DFT results

1. La3Mg2Cu4 (space group C2/m): r2SCAN meta-GGA nearest neighbours (Cu–Cu) 2.62 Å, nearest neighbours (Mg–Cu) 2.71 Å, nearest neighbours (La–Cu) 2.84 Å
2. MgTiAg2 (space group Fm-3m): r2SCAN meta-GGA calculated band gap 0.00 eV
3. Ta5Cu4Ge4 (space group I4/m): r2SCAN meta-GGA (remark: metallic, and in good metals electrons carry most of the heat) bulk over shear modulus 2.11, longitudinal sound speed 5.05 km/s, transverse sound speed 2.72 km/s, mean sound speed 3.04 km/s, Debye temperature 369 K, minimum lattice thermal conductivity 0.97 W/(m K)
4. Ti2VIr (space group P4/mmm): r2SCAN meta-GGA states at Fermi level with spin-orbit coupling 0.69 per eV per atom, cohesive energy with spin-orbit coupling 5.66 eV/atom